Computed values

1. O-deficient perovskite BaZrO3 with 1 O-site vacancy and 2 O-site N per 8 f.u., unstressed, most stable arrangement identified, Pm space group: r2SCAN+rVV10 (remark: not checked against measurements) share of N in the conduction band edge 0.10